Calculated properties

## Li4Al2Ga2Te5Se3 (space group P1)
PBE0 results
remark: doubtful: it includes the strain energy of another functional's geometry
ΔH<sub>mix</sub> relative to Li<sub>2</sub>AlGaTe<sub>4</sub> (Pc) and Li<sub>2</sub>AlGaSe<sub>4</sub> (Pc): 8.703 meV/atom